Nb₄Ni in C2/m, no. 12 (on the lattice of Nb4Pd) was studied in DFT (r2SCAN), where its frequency of the lowest Γ-point optical mode (negative values denote imaginary frequencies) equals 96.89 cm⁻¹.